Calculated properties

Task: estimate the r2SCAN result for ZrPt5Zn4 [P4/mmm].
Answer: N(E_F) with SOC 0.41 per eV per atom and spin-orbit-corrected cohesive energy E_coh 4.39 eV/atom

Task: estimate the r2SCAN result for RaMg3Pb2 [C2/m].
Answer: N(E_F) with SOC 0.34 per eV per atom

Q: What does r2SCAN give for La2PdAuGe2 [P-6m2]?
A: The N(E_F) with SOC is 0.37 per eV per atom.

Q: What does r²SCAN+rVV10 give for Tl2Ag2Se3S [C2]?
A: The N(E_F) with SOC is 0.004 per eV per atom.

Task: estimate the r2SCAN result for Sr2Au4In3Ga [P-4m2].
Answer: N(E_F) with SOC 0.43 per eV per atom

Task: estimate the r2SCAN result for ordered Mg1.5Hg0.5Pt [P4/mmm].
Answer: N(E_F) with SOC 0.27 per eV per atom

Q: What does r2SCAN give for TiTa2Nb2B6 [Cmmm]?
A: The N(E_F) with SOC is 0.18 per eV per atom and the spin-orbit-corrected cohesive energy E_coh is 7.24 eV/atom.

Task: estimate the r2SCAN result for InGa2Sn [P4/mmm].
Answer: N(E_F) with SOC 0.44 per eV per atom